KTlPb2Cl6 (R3); mBJ; m$_e$* 1.13 m_0
ZnHg$_3$MgTe$_5$ (R3m, #160), at 3 GPa; r2SCAN+D3(BJ)-ATM; V/N 31 Å^3/atom
K2BaSnI6 (R3), +1.6% uniaxial strain along [11-20], other dimensions held; HSE06; computed minimum direct energy gap 3.661 eV; strain energy per atom 0.786 meV per atom; uniaxial normal stress (compression negative) 0.315 GPa
YAcRb$_2$Te$_4$ (P2/m, #10); PBEsol; mean high-frequency relative permittivity 6.294; zero-frequency electronic refractive index (directional average) 2.509